First-principles data

CrPdAs (chromium palladium arsenide) (No. 62), (010) face, 5.7 Å slab by HSE06 hybrid DFT -> mean density of states in a window of roughly ±0.2 eV centred on E$_F$ 0.424 states/eV per atom, spin polarization around the Fermi energy -4.54 %, maximum local spin moment 3.841 μ_B
La2NiCuO6 (R-3) by r2SCAN meta-GGA -> mean density of states in a window of roughly ±0.2 eV centred on E$_F$ 0.289 states/eV per atom
Sc2IrAl (P4/mmm), (110) surface, 7.0 Å film by BEEF-vdW -> mean density of states in a window of roughly ±0.2 eV centred on E$_F$ 0.692 states/eV per atom
Cr-Fe-Ir compound CrFe$_3$Ir$_4$ (No. 139), (100) face, 7.5 Å slab by DFT (PBEsol) (remark: doubtful) -> mean density of states in a window of roughly ±0.2 eV centred on E$_F$ 1.236 states/eV per atom, spin polarization around the Fermi energy -17.09 %, maximum local spin moment 2.681 μ_B
TaHfSe$_2$Te$_2$ (No. 12), two-dimensional (2D) nanosheet, 2L by MS-B86bl (remark: doubtful) -> mean density of states in a window of roughly ±0.2 eV centred on E$_F$ 0.487 states/eV per atom
Ta-Mn-Ru compound Ta$_2$MnRu (No. 123), (110) face, 8.7 Å slab by optPBE-vdW -> mean density of states in a window of roughly ±0.2 eV centred on E$_F$ 0.684 states/eV per atom, maximum local spin moment 0.000 μ_B
Ti-Nb-Mo-Ru compound TiNbMo$_4$Ru$_2$ (No. 166), (11$\bar{2}$0) face, 11.0 Å slab by HISS -> mean density of states in a window of roughly ±0.2 eV centred on E$_F$ 0.746 states/eV per atom
ScHfRhZn (P4mm), (110) surface, 4.6 Å film by DFT (PBEsol) -> mean density of states in a window of roughly ±0.2 eV centred on E$_F$ 1.028 states/eV per atom
HfPd3Al2 (P-3m1), (10-10) surface, 7.7 Å film by HSE06 hybrid DFT -> mean density of states in a window of roughly ±0.2 eV centred on E$_F$ 0.392 states/eV per atom
titanium monosilicide (No. 65), (010) face, 10.3 Å slab by r2SCAN meta-GGA -> mean density of states in a window of roughly ±0.2 eV centred on E$_F$ 0.675 states/eV per atom
Nb-W compound NbW, film with its surfaces parallel to the (010) planes, ~11 Å thick ({100} of the parent cubic lattice), outermost W replaced by Mo by HSE06 hybrid DFT -> mean density of states in a window of roughly ±0.2 eV centred on E$_F$ 0.598 states/eV per atom
Sc-Zr-Ru compound Sc$_4$ZrRu$_5$ (No. 123), (101) face, 12.5 Å slab by AM05 -> mean density of states in a window of roughly ±0.2 eV centred on E$_F$ 0.902 states/eV per atom